First-principles data

With Boltzmann equation in the hybrid HSE06, we obtain for MnV₂O₅ in Cmcm (temperature: 300) a mode-averaged phonon linewidth normalized by frequency at 300 K with the HSE06 hybrid functional of 2.5 % and a fractional contribution of the wave-like channel to κ_ph at T = 300 K (BTE, HSE06 force constants) of 7.17 %.

Calculations on CdTi₂O₅ in Cmcm with Boltzmann equation in the hybrid HSE06 yield a mode-averaged phonon linewidth normalized by frequency at 300 K with the HSE06 hybrid functional of 8.7 %.

Calculations on double perovskite Ba₂NiMoO₆ in Fm3̄m with Boltzmann equation in the hybrid HSE06 yield a mode-averaged phonon linewidth normalized by frequency at 300 K with the HSE06 hybrid functional of 1.6 %.

Calculations on SrCl₄ in P1̄ with Boltzmann equation in the hybrid HSE06 yield a mode-averaged phonon linewidth normalized by frequency at 300 K with the HSE06 hybrid functional of 10.3 %.

With Boltzmann equation in the hybrid HSE06, we obtain for LaP₃O₉ in C222₁ a mode-averaged phonon linewidth normalized by frequency at 300 K with the HSE06 hybrid functional of 13.8 %.

With Boltzmann equation in the hybrid HSE06, we obtain for Ba(N₃)Cl in P2₁/m a mode-averaged phonon linewidth normalized by frequency at 300 K with the HSE06 hybrid functional of 8.9 %.